Calculated properties

Calculations on a surface N atom (bonded to H and Si, and to Sb of the adsorbate; accepting an H bond from N, donating an H bond to N; level with the adsorbate-free surface's top heavy atom) beside the adsorbed product of the step N-H* + Sb(OEt)3 → N-Sb(OEt)2* + EtOH on β-Si3N4(0001) with 6.0 NH2 and 6.0 NH per nm² (coverage 0.67 per nm²) with HSE06 ΔSCF on r²SCAN+rVV10 geometries (remark: its lab check passed, but had no case like this; the product may have lower forms; less sure, as electrons probably drifted into a level that the hole pulls down) yield an E_B(N 1s) (adsorbate-free surface E_vac = 0, calibrated to one experimental line) of 401.27 eV and an E_B(N 1s) − E_B(substrate N 1s) of 0.84 eV.
With HSE06 ΔSCF on r²SCAN+rVV10 geometries, we obtain for an N atom (in C6H18N3Sn; bonded to 2 C and Sn) of the adsorbed product of the step O-H* + Sn(NMe2)4 → O-Sn(NMe2)3* + HNMe2 on hydroxylated m-HfO₂(1̄11) with terminal and bridging OH coverages of 2.3 and 2.3 nm⁻² (areal coverage of 0.76 per square nanometer) (remark: its lab check passed, but had no case like this; the product may have lower forms) an E_B(N 1s) (adsorbate-free surface E_vac = 0, calibrated to one experimental line) of 403.01 eV.
Calculations on a surface N atom (bonded to 3 H and Al; donating an H bond to N, donating an H bond to O; 0.1 Å above the adsorbate-free surface's top heavy atom) beside reacted acetylacetone (enol) (split into C5H7O2 (with no bond to the surface) and H (on N)) on AlN (101̄0) face with all top aluminum sites singly occupied by NH₂ and all top nitrogen sites singly occupied by hydrogen (areal coverage of 1.08 per square nanometer) with PBEsol ΔSCF on r²SCAN+rVV10 geometries (remark: its lab check passed, but had no case like this; other products may be lower) yield an E_B(N 1s) (adsorbate-free surface E_vac = 0, calibrated to one experimental line) of 403.88 eV and an E_B(N 1s) − E_B(substrate N 1s) of 2.93 eV.
With HSE06 ΔSCF on r²SCAN+rVV10 geometries, we obtain for an N atom (in C5H16NSi, which has no bond to the surface; bonded to H, 2 C and Si; donating an H bond to O) of reacted SiMe3(NMe2) (turned into C5H16NSi (with H from the slab, with no bond to the surface)) on α-quartz SiO₂(101̄0) carrying 7.6 nm⁻² of vicinal silanols (areal coverage of 0.76 per square nanometer) (remark: its lab check passed, but had no case like this; other products may be lower) an E_B(N 1s) (adsorbate-free surface E_vac = 0, calibrated to one experimental line) of 406.36 eV.